Compound & System & Theory & Remark & Hafnium 4f7/2 ionisation energy referred to the adsorbate-free surface's vacuum level after calibration against a single measured line [eV] \\
\hline
hydroxylated monoclinic HfO2(-111), with 2.3 terminal OH and 2.3 bridging OH per nm² & surface Hf atom (bonded to 7 O; 1.8 Å below the adsorbate-free surface's top heavy atom) beside reacted BuPO3H2 (split into C4H10O3P (on Hf) and H (on O)), coverage 0.76 per nm² & HSE06 ΔSCF on r²SCAN+rVV10 geometries & its lab check passed, but had no case like this; its calibration, in a metal, may not carry over; other products may be lower; less sure for a transition metal in a compound & 21.46 \\